Computed values

DFT-LDA predicts that In5P2As3 (I-4m2) (remark: doubtful: it includes the strain energy of another functional's geometry) has an E_form of -0.2 eV atom⁻¹.